First-principles data

SrHfSi3O9 (P-6c2, no. 188)
functional: DFT (r2SCAN)
hole mass (in the ab plane): 10 m_e
hole mass (along c): 1.3 m_e

InTaTeO5(TeO3) (Pca21, no. 29)
functional: DFT (r2SCAN)
hole mass (along c): 1.3 m_e
hole mass (along a): 1.6 m_e

lanthanum copper iron oxide (La2CuFeO6) (C2/m, no. 12)
functional: r2SCAN+U
hole mass (at 3° from c): 0.32 m_e
hole mass (along b): 0.38 m_e
hole mass (at 3° from the normal to the bc plane): 8.7 m_e

lithium plutonium oxide (LiPuO4) (P21/c, no. 14)
functional: DFT (r2SCAN)
hole mass (along b): 4.1 m_e
hole mass (at 9° from the normal to the ab plane): 4.6 m_e
hole mass (at 9° from a): 11 m_e

C6H10N8S2 (C2/c)
functional: r2SCAN+rVV10
hole mass (at 2° from a): 1.3 m_e
hole mass (at 2° from the normal to the ab plane): 18 m_e

CsTcHBr6 (P-1, no. 2)
functional: r2SCAN+rVV10
hole mass (at 13° from [01−1]): 2.0 m_e
hole mass (at 9° from [011]): 2.5 m_e
hole mass (at 11° from the normal to the bc plane): 5.9 m_e

europium niobium oxide (Eu2Nb2O7) (C2/m, no. 12)
functional: DFT (r2SCAN)
hole mass (at 6° from the normal to the ab plane): 20 m_e
hole mass (at 6° from a): 23 m_e
hole mass (along b): 48 m_e

KPaO2S (P4mm, no. 99)
functional: DFT (r2SCAN)
hole mass (in the ab plane): 1.2 m_e
hole mass (along c): 1.7 m_e

C13H13N3OS (P21, no. 4)
functional: r2SCAN+rVV10
hole mass (along b): 15 m_e
hole mass (normal to the bc plane): 28 m_e

potassium hexafluorogallate (P21/c, no. 14)
functional: DFT (r2SCAN)
hole mass (along b): 30 m_e
hole mass (at 15° from c): 48 m_e

C12H13BF2O4 (P-1, no. 2)
functional: r2SCAN+rVV10
hole mass (at 6° from [1−10]): 9.6 m_e

La3Si6N11 (P4bm, no. 100)
functional: DFT (r2SCAN)
hole mass (in the ab plane): 2.0 m_e
hole mass (along c): 1.2 m_e

KCrHfS4 (P2/m)
functional: DFT (r2SCAN)
hole mass (along a): 0.38 m_e
hole mass (along b): 1.1 m_e

C6H7NO5 (P-1, no. 2)
functional: r2SCAN+rVV10
hole mass (at 21° from [111]): 7.1 m_e
hole mass (at 17° from b): 9.4 m_e
hole mass (at 12° from [10−1]): 24 m_e

sodium lead nickel fluoride (Na2PbNiF6) (C2/m, no. 12)
functional: r2SCAN+U
hole mass (along b): 2.5 m_e
hole mass (at 9° from the normal to the bc plane): 3.1 m_e
hole mass (at 9° from c): 5.7 m_e

silver titanium sulfide (Ag8TiS6) (Pmn21, no. 31)
functional: DFT (r2SCAN)
hole mass (along b): 1.8 m_e
hole mass (along c): 2.4 m_e
hole mass (along a): 3.3 m_e

Na3ScSb2Te6 (C2/m, no. 12)
functional: r2SCAN+rVV10
hole mass (at 3° from a): 0.15 m_e
hole mass (along b): 0.59 m_e
hole mass (at 3° from the normal to the ab plane): 1.1 m_e

rubidium neptunium plutonium selenide (Rb3Np2PuSe6) (C2/m, no. 12)
functional: r2SCAN+rVV10
hole mass (along a): 0.86 m_e
hole mass (along b): 3.1 m_e
hole mass (normal to the ab plane): 25 m_e

lintisite (Na3LiTi2Si4O14·2H2O)
functional: DFT (r2SCAN)
hole mass (at 6° from the normal to the bc plane): 15 m_e
hole mass (along b): 18 m_e

Ni2MnV3(PO4)6 (P1, no. 1)
functional: r2SCAN+U
hole mass (at 14° from c): 7.3 m_e
hole mass (at 18° from [10−1]): 30 m_e

strontium lead tin sulfide (Sr3Pb3SnS8) (R-3m, no. 166)
functional: r2SCAN+rVV10
hole mass (in the ab plane): 0.74 m_e
hole mass (along c): 0.40 m_e

CaCrAs2O7 (P21/c, no. 14)
functional: r2SCAN+U
hole mass (along b): 9.0 m_e
hole mass (at 7° from the normal to the bc plane): 20 m_e

TlSrI3 (Cmcm)
functional: r2SCAN+rVV10
hole mass (along a): 2.0 m_e
hole mass (along b): 2.6 m_e
hole mass (along c): 4.0 m_e

LaAc(BO3)2 (C2/c, no. 15)
functional: DFT (r2SCAN)
hole mass (along [101]): 1.5 m_e
hole mass (along b): 2.1 m_e
hole mass (at 15° from [10−1]): 9.5 m_e